## Hg3Mg3Cs4Te8 (I222)
r2SCAN+rVV10 results
volume per atom: 37.4 Å³/atom

## Be3P2 (Ia-3)
HSE06 results
HSE06 maximum zone-center phonon frequency without the non-analytical term correction: 648 1/cm
IR intensity of the strongest mode (HSE06): 2499 km/mol per formula unit
total IR intensity per unit volume (HSE06): 72.65 km/mol per Å³
fraction of the total IR intensity in the strongest line (HSE06): 52 %
ν (strongest IR line, HSE06): 445 1/cm

## AlB2-type hafnium diboride, (10-11) surface plane
PET-MAD, on structures that it relaxed and DFT didn't results
remark: on (10−11), with the saddle 0.26 eV below the gas
H2 dissociation barrier starting from the gas-phase molecule, with energies and relaxed structures from a machine-learned interatomic potential: 0.00 eV

## HgAs4 (P212121), temperature: 600, bands: hse06, carriers: electrons, doping: 19
phonons at Γ and the response to a field (r2SCAN) results
ε_s (AMSET input): 18.5
effective PO phonon energy ħω_PO: 7 meV

## Sn4AlGaK2 (Cc)
r2SCAN results
modulus of rigidity: 30 GPa
Young's modulus E: 71 GPa

## SnTiHfO6 (P42nm)
r2SCAN results
formation energy per atom: -2.96 eV/atom

## Ga4CdON4 (R3m), temperature: 300
Boltzmann equation in r2SCAN results
mean phonon thermal conductivity at 300 K calculated with the r2SCAN functional: 33.1 W/mK
smallest principal value of the lattice thermal conductivity tensor at 300 K from the Boltzmann transport equation with r²SCAN: 8.83 W/mK
κ_L,max/κ_L,min at 300 K (r2SCAN, BTE): 5.13
mean relative phonon linewidth at 300 K (BTE, r2SCAN): 0.74 %
coherence fraction κ_C/(κ_P + κ_C) at 300 K from r2SCAN BTE calculations: 0.62 %

## Mo3Ta (P4/mmm), (212) surface plane
r2SCAN results
work function φ: 3.99 eV

## Hf4AlN3 (P63/mmc), (10-12) surface plane
r2SCAN results
surface energy: 2.10 J m-2

## AlSbO4 (Cmmm)
r2SCAN results
calculated density: 5.77 g/cm^3
energy relative to competing phases: 8 meV atom⁻¹
cohesive energy E_c: 5.22 eV/atom

## Ti5C4O (I4/m)
r2SCAN results
net magnetization: 0.00 μB/atom

## GaBa3N3 (Pnma), temperature: 900, bands: hse06, carriers: electrons, doping: 19
AMSET without the carriers' screening of phonons (r2SCAN's bands fitted to HSE06's, with spin-orbit coupling) results
S (AMSET, n_e = 10¹⁹ cm⁻³, T = 900 K): -301 μV/K
n-type PF_max at 900 K calculated with AMSET: 3.0 μW/(cm K²)
peak n-type thermoelectric power factor S²σ at 900 K along the most favorable axis, from AMSET: 4.0 μW/(cm K²)
best-to-worst-axis S²σ ratio at 900 K from AMSET, at the electron concentration that maximizes the best-axis S²σ: 2.0
maximum n-type thermoelectric figure of merit at 900 K for an assumed κ_L: 0.23

## AlB2-type gadolinium diboride
r2SCAN results
modulus of rigidity: 121.6 GPa
Young's modulus E: 287 GPa

## Cu2B2SeS3 (C2)
r2SCAN results
ion-clamped dielectric constant: 8.08
wavenumber of the lowest optical phonon at the Γ point: 90 1/cm
frequency of the highest optical mode at the Γ point (LO–TO splitting included): 669 1/cm

## scandium carbodiimide (R-3c)
r2SCAN+rVV10 results
net magnetization: 0.00 μB/atom

## W2TiTl2Se6 (P-62m)
r2SCAN+rVV10 results
K_0: 60 GPa